Computed values

tetragonal Pt2K2Cs2B (space group I4/mmm)
functional: r2SCAN+rVV10
formation energy: -0.1 eV per atom

tetragonal VNa2RbO4 (space group I-42m)
functional: r²SCAN
formation energy: -2.4 eV per atom

PdSbSe (space group P213)
functional: r2SCAN+rVV10
formation energy: -0.5 eV per atom

rhombohedral HgKF3 (space group R3m)
functional: r²SCAN
formation energy: -2.2 eV per atom

NbFeSb (space group F-43m)
functional: r2SCAN+rVV10
formation energy: -0.3 eV per atom

monoclinic Hg6PbCaCl18 (space group C2)
functional: HSE06+D3
formation energy: -1.0 eV per atom

monoclinic lanthanum oxysulfate (space group C2/c)
functional: r²SCAN
formation energy: -3.0 eV per atom

half-Heusler BiPtLu (space group F-43m)
functional: r2SCAN+rVV10
formation energy: -1.1 eV per atom

shandite-type Tl2Ni3S2
functional: PBE
formation energy: -0.3 eV per atom

ThZr3ICl3 (space group Pm)
functional: optB86b-vdW
formation energy: -1.2 eV per atom

calcium ferrite-type CaAl2O4 (space group Pnma)
functional: r²SCAN
formation energy: -3.3 eV per atom
expt.: CaAl2O4 (P21/c): formation enthalpy = -2327 kJ/mol (298 K)

trigonal AgNiSb2 (space group P-3m1)
functional: r²SCAN
formation energy: -0.1 eV per atom

LiMg2TcH6 (space group R-3)
functional: r²SCAN
formation energy: -0.4 eV per atom

hexagonal Ir3BaB2 (space group P6/mmm)
functional: r²SCAN
formation energy: -0.4 eV per atom

BaNiGe2 (space group Cmcm)
functional: r²SCAN
formation energy: -0.5 eV per atom

orthorhombic barium cerate (space group Pnma)
functional: r²SCAN
formation energy: -3.4 eV per atom
expt.: formation enthalpy = -1688.6 kJ/mol, or -3.5002 eV/atom (perovskite, powder, 298 K, solution calorimetry)